MnTi4(PO4)6 (R-3): theory against experiment

Density: lab: 3.083 g/cm³ (single crystal, calculated from X-ray cell, X-ray diffraction) | calculated: r²SCAN+U 3.04 g/cm³; r2SCAN 3.05 g/cm³